Computed values

PET-OMAD-S (machine-learned potential) run on ordered In₀.₅Ga₀.₅SbSeTe₂ (Pm, no. 6) (remark: doubtful: it includes the strain energy of another functional's geometry) finished: excess enthalpy over a mechanical mixture of R3m InSbSeTe₂ and R3m GaSbSeTe₂ = 11.54 meV/atom